Crystal  Case  Functional  Result
VAsBr  atomically thin sheet  DFT-HSE06  largest spin moment on one atom 1.204 μB
InTe  sheet, two layers, parallel, Te over a hollow  DFT-HSE06  theoretical band gap 1.54 eV